| Crystal | Case | expt. | Theory | Result |
|---|---|---|---|---|
| (110)-oriented chalcopyrite lithium indium selenide surface | 6.3 Å thin film | bulk LiInSe2 (Pna21): band gap 2.86 eV | HSE06@PBE | calculated E_gap 2.74 eV |
| gallium(III) arsenide | (10-10)-oriented slab, ≈10 Å thick, As → P substitution at the outermost As sites | - | DFT-PBE | conduction band minimum below the vacuum level 3.96 eV |